Computed values

Task: estimate the r2SCAN meta-GGA result for C3 Hf1 Nb2 [P-3m1].
Answer: C11 559 GPa, C12 136 GPa, C13 167 GPa, C33 543 GPa, C44 231 GPa and C14 28.5 GPa

Task: estimate the r2SCAN+U result for Cl1 F6 Pu2 [Immm].
Answer: real part of the dielectric function at 633 nm 3.5 and ε″(633 nm) 0.25

Task: estimate the r2SCAN meta-GGA result for C2 Cr3 Ge1 [P63/mmc].
Answer: mean Bader charge on chromium atoms 1.21 e, mean Bader charge on germanium atoms -0.58 e and mean Bader charge on carbon atoms -1.52 e

Task: estimate the r2SCAN meta-GGA result for Ni2ZnSi [P4/mmm].
Answer: density of states at the Fermi level 0.36 per eV per atom

Task: estimate the r2SCAN+rVV10 result for C12H14N4O6 [P-1].
Answer: heat of formation -0.40 eV/atom

Q: What does r2SCAN+rVV10 give for ordered Cs2.5Rb0.5Bi [P-6m2]?
A: The volume is 55.2 Å3/atom.

Task: estimate the r2SCAN meta-GGA result for As1 Pd5 Ta1 [P4/mmm].
Answer: G 45.6 GPa, elastic modulus 126 GPa, Poisson's coefficient ν 0.38, density 11.7 g/cm³, bulk modulus 175 GPa and A^U 0.57

Task: estimate the r2SCAN meta-GGA result for Ga1 Nb2 Rh9 [P4/mmm].
Answer: EFG Vzz (Ga) 0.82 ×10²¹ V/m², asymmetry parameter of the electric field gradient at Ga 0.00, magnitude of the Ga quadrupole coupling constant 3.39 MHz and highest zero-field quadrupole resonance frequency of the Ga nuclei 1.69 MHz

Q: What does r2SCAN+rVV10 shifted to the HSE06 gap give for Ba2Cd2O2SeS [P3m1]?
A: The long-wavelength index of refraction is 2.17, the electronic dielectric constant is 4.72, the n at 589 nm is 2.29, the optical birefringence (λ → ∞) is 0.143, the birefringence Δn at 589 nm is 0.191 and the E_onset (direct absorption, α = 1/μm) is 2.66 eV.

Q: What does r2SCAN+rVV10 give for CsAg3SeS [P3m1]?
A: The n(S 3p) per atom summed over filled states is 4.9 and the band center ε_3p − E_VBM of occupied S states is -2.38 eV.

Task: estimate the r2SCAN meta-GGA result for Al3 Dy2 Ge4 [Cmce].
Answer: Fermi-level DOS projected onto Dy 5d orbitals (per eV per Dy atom) 0.34, Fermi-level DOS projected onto Al 3p orbitals (per eV per Al atom) 0.10, Fermi-level DOS projected onto Ge 4s orbitals (per eV per Ge atom) 0.033 and Fermi-level DOS projected onto Ge 4p orbitals (per eV per Ge atom) 0.14

Q: What does r2SCAN meta-GGA give for Co2Ir [Immm]?
A: The local magnetic moment on Co is 2.10 Bohr magnetons and the local magnetic moment on Ir is 0.87 Bohr magnetons.